tetragonal Ti2TaMn intermetallic [P4/mmm, #123], (110) face, slab thickness = 8.4 Å
functional: DFT (PBEsol)
workfunction: 4.5 eV